DFT results

| Compound | Space group | Functional | Result |
|---|---|---|---|
| Ca2Ni3Mn2O12 | P-1 | r²SCAN+U | average volume per atom 11.5 A^3/atom |
| LuIr3 | Pm-3m | r2SCAN | shear modulus 111 GPa; Young's modulus 289 GPa |
| KSiF5·H2O | Cm | r2SCAN | optical dielectric constant calculated with r2SCAN 1.97 |
| Li2GeO3 | Cmc2_1 | r2SCAN | net magnetization 0.00 μ_B/atom |